Calculated properties

| crystal | symmetry | functional | volume [Å³/atom] |
|---|---|---|---|
| K6H4O | R-3c, no. 167 | r2SCAN+rVV10 | 23.2 |
| Al5As3S3 | P21, no. 4 | r2SCAN+rVV10 | 22.6 |